Simulation summary

NbCo in Pnma by PET-OMat-S (machine-learned potential) => K<sub>0</sub> 193 GPa
L10 NiPd in P4/mmm by PET-OMat-S (machine-learned potential) => K<sub>0</sub> 175 GPa
Se<sub>2</sub>F in C2/m by rev-vdW-DF2 (remark: doubtful: the smearing may have much effect on the result) => K<sub>0</sub> 27 GPa
InGa<sub>4</sub>P<sub>2</sub>As<sub>3</sub> in Imm2 by PET-OMAD-S (machine-learned potential) => K<sub>0</sub> 67 GPa
HgSe in P63mc, on the lattice of HgS by Stillinger-Weber (force field) => K<sub>0</sub> 72 GPa; vs expt.: unstrained HgSe (zincblende, F-43m): bulk modulus 51.7 GPa
Sb<sub>4</sub>N<sub>6</sub>S in Pnnm by GGA-PBEsol => K<sub>0</sub> 31 GPa
NiAgIr<sub>6</sub> in P4/mmm, using the PtAgIr<sub>6</sub> cell parameters by PET-OMat-S (machine-learned potential) => K<sub>0</sub> 221 GPa
PbGeAs<sub>2</sub>O<sub>8</sub> in C2/m by r2SCAN meta-GGA => K<sub>0</sub> 76 GPa
LaPtSn in F-43m by MACE-MPA-0 (machine-learned potential) => K<sub>0</sub> 75 GPa
Pt<sub>3</sub>Cu<sub>3</sub>Ga<sub>2</sub> in Pmmm, using the Ag<sub>3</sub>Cu<sub>3</sub>Ga<sub>2</sub> cell parameters by r2SCAN meta-GGA => K<sub>0</sub> 131 GPa
LiTaO2 in P63/mmc by SevenNet-0+D3(BJ) (machine-learned potential) => K<sub>0</sub> 181 GPa
RbVBr6 in F-43m by GGA-PBEsol => K<sub>0</sub> 10 GPa